Computed values

With rVV10, we obtain for ordered Hf0.5Zr0.5SnSe4 in #2 (remark: doubtful: it relaxed to a cell whose proportions differ from the given one's by over 8%) a bulk modulus of 34 GPa. Calculations on Fe2O9SnSr3 in #164 with PBEsol yield a bulk modulus of 129 GPa. With PBEsol, we obtain for Na2YScSe4 in P2/m a bulk modulus of 44 GPa. With MACE-MPA-0 (machine-learned potential), we obtain for Cu2RhTi in #139 a bulk modulus of 189 GPa. Calculations on AlNi5 in #189 with MACE-MPA-0 (machine-learned potential) yield a bulk modulus of 176 GPa. With PET-OMAD-S+D3(BJ) (machine-learned potential), we obtain for ordered BaGaAlSe2.5S1.5 in #1 a bulk modulus of 34 GPa. Calculations on TiCrC in R3m with MACE-MPA-0 (machine-learned potential) yield a bulk modulus of 161 GPa. Calculations on GeSnTe3 in #162 with BEEF-vdW yield a bulk modulus of 18 GPa.